With HSE06 ΔSCF on r²SCAN geometries, we obtain for an In atom (neighbours O at 2.12, 2.12, 2.12, 2.18, 2.28 and 2.62 Å; nearest metal Zn at 3.24 Å) in amorphous In-Zn oxide (In:Zn = 1:1) (defect-free, quenched sample 3) (remark: not checked against measurements; a learned potential made the glass) an In 3d chemical shift in binding energy, referenced to the average of all In sites in the defect-free film of 0.40 eV.

With HSE06 ΔSCF on r²SCAN geometries, we obtain for an In atom (with a share of the trapped electrons; neighbours O at 2.06 and 2.15 Å; H at 1.89 Å; nearest metal In at 2.76 Å; 1.55 Å from the defect) at an O vacancy holding one H (charge -1; as H on metal; the missing O was bonded to 2 In and 2 Zn; nearest metals In at 1.5 Å, In at 2.1 Å, Zn at 2.5 Å, Zn at 2.6 Å and Ga at 3.9 Å) in InGaZnO4 in a low-density amorphous state at 5.24 g/cm³ (remark: not checked against measurements; a learned potential made the glass; metals trap two of the electrons, and in HSE06 such forms are almost never as stable as charge +1; without the cell's charged background, about 0.2 eV higher per unit of positive charge) an In 3d chemical shift in binding energy, referenced to the average of all In sites in the defect-free film of 0.48 eV.

Calculations on an In atom (with a share of the trapped electrons; neighbours O at 2.10, 2.18, 2.21 and 2.37 Å; nearest metal Ga at 3.13 Å; 1.67 Å from the defect) at an O vacancy (charge 0; the missing O was bonded to 2 In, 1 Ga and 1 Zn; nearest metals In at 1.7 Å, Zn at 1.9 Å, In at 2.5 Å, Ga at 2.6 Å and Zn at 3.5 Å) in amorphous In-Ga-Zn oxide (In:Ga:Zn = 4:2:3) with HSE06 ΔSCF on r²SCAN geometries (remark: not checked against measurements; a learned potential made the glass; it may ionize in a larger cell) yield an In 3d chemical shift in binding energy, referenced to the average of all In sites in the defect-free film of -1.06 eV.

With LAK ΔSCF on r²SCAN geometries, we obtain for an In atom (with a share of the trapped electrons; neighbours O at 2.10, 2.11, 2.21 and 2.32 Å; nearest metal In at 2.96 Å; 1.51 Å from the defect) at an O vacancy (charge 0; the missing O was bonded to 3 In; nearest metals In at 1.5 Å, In at 2.0 Å, In at 2.3 Å, In at 3.4 Å and In at 3.6 Å) in non-crystalline In2O3 (remark: not checked against measurements; a learned potential made the glass; it may ionize in a larger cell) an In 3d chemical shift in binding energy, referenced to the average of all In sites in the defect-free film of -0.55 eV.